Simulation summary

hexafluoroacetylacetone (enol) adsorbed on β-Si3N4(0001) with 6.0 NH2 and 6.0 NH per nm², coverage 0.67 per nm², reacted: split into C5HO2F6 (unbound) and H (on N), 1 O-H bond opened by ωB97M-V//r2SCAN+rVV10 (remark: not checked against measurements; other products may be lower) -> ΔE_ads, reactive, from the gas phase (exothermic < 0) -1.23 eV
F2 adsorbed on Si(100)-(2×1), with one F on each dimer atom, coverage 0.85 per nm², reacted: split into 2 × F (on Si), 1 F-F bond opened by ωB97M-V//r2SCAN+rVV10 (remark: not checked against measurements; other products may be lower) -> ΔE_ads, reactive, from the gas phase (exothermic < 0) -8.64 eV
C2H2 adsorbate on the (101) surface of α-cristobalite SiO2 bearing 2.4 Me3SiO– and 2.4 OH groups per nm², coverage 0.61 per nm², reacted: C3H5 (with CH3 from the surface, on Si) by rev-vdW-DF2//r2SCAN+rVV10 (remark: not checked against measurements; one of several forms of this termination; other products may be lower) -> ΔE_ads, reactive, from the gas phase (exothermic < 0) -1.94 eV
SiH2Cl2 adsorbed on bare anatase TiO2(101), coverage 0.86 per nm², reacted: split into SiH2Cl (on O and Ti) and Cl (on Ti), 1 Si-Cl bond opened by rev-vdW-DF2//r2SCAN+rVV10 (remark: not checked against measurements; other products may be lower) -> ΔE_ads, reactive, from the gas phase (exothermic < 0) -1.28 eV
HBr adsorbate on a clean TiN(100) substrate, coverage 0.86 per nm², reacted: split into Br (on Ti) and H (on Ti), 1 Br-H bond opened by vdW-DF2 (remark: the same calculation in r2SCAN+rVV10 missed its lab check; other products may be lower) -> ΔE_ads, reactive, from the gas phase (exothermic < 0) -1.78 eV
atomic O adsorbed on 4H-SiC(0001), with one OH on each top Si atom, coverage 1.02 per nm², reacted: O2H (with OH from the surface, on Si) by RPBE-D3//r2SCAN+rVV10 (remark: not checked against measurements; an idealized termination; other products may be lower) -> ΔE_ads, reactive, from the gas phase (exothermic < 0) -1.51 eV
Mo(110) with adsorbed CF2 and no other surface species or termination layer, coverage 0.89 per nm², reacted: split into CF (on Mo) and F (on Mo), 1 C-F bond opened by vdW-DF2 (remark: the same calculation in r2SCAN+rVV10 missed its lab check; other products may be lower) -> ΔE_ads, reactive, from the gas phase (exothermic < 0) -4.49 eV
CF adsorbed on hydroxylated monoclinic HfO2(-111), with 2.3 terminal OH and 2.3 bridging OH per nm², coverage 0.76 per nm², reacted: split into CO (with O from the surface, on Hf) and F (on Hf), 1 C-F bond opened by rev-vdW-DF2//r2SCAN+rVV10 (remark: not checked against measurements; other products may be lower) -> ΔE_ads, reactive, from the gas phase (exothermic < 0) -3.82 eV
AlMe3 adsorbed on the bare tantalum (110) surface, coverage 0.81 per nm², reacted: split into AlC2H5 (on Ta), H (on Ta) and CH3 (on Ta), 1 Al-C and 1 C-H bonds opened by rev-vdW-DF2 (remark: the same calculation in r2SCAN+rVV10 missed its lab check; counts from the monomer, though the vapour can be largely dimers; other products may be lower) -> ΔE_ads, reactive, from the gas phase (exothermic < 0) -3.27 eV
GaEt3 adsorbed on hydroxylated wurtzite ZnO(0001), with 5.6 bridging OH per nm², coverage 0.92 per nm², reacted: split into GaC4H10 (on O) and C2H5 (on Zn), 1 Ga-C bond opened by rev-vdW-DF2//r2SCAN+rVV10 (remark: not checked against measurements; the slab has an unscreened polarization field; other products may be lower) -> ΔE_ads, reactive, from the gas phase (exothermic < 0) -2.05 eV
TiCl4-adsorbed hydroxylated bixbyite Y2O3 (111) surface, 3.1 bridging OH groups/nm², coverage 0.52 per nm², reacted: split into TiCl3 (on O and Y) and Cl (on Y), 1 Ti-Cl bond opened by r2SCAN+rVV10 (remark: not checked against measurements; other products may be lower) -> ΔE_ads, reactive, from the gas phase (exothermic < 0) -5.02 eV
GaMe3 adsorbed on Ge(100)-(2×1), with one OH and one H on each dimer, and every OH on the same side of the row, coverage 0.78 per nm², reacted: split into GaC2H7O (with OH from the surface, on O) and CH3 (on Ge), 1 Ga-C bond opened by ωB97M-V//r2SCAN+rVV10 (remark: not checked against measurements; other products may be lower) -> ΔE_ads, reactive, from the gas phase (exothermic < 0) -1.78 eV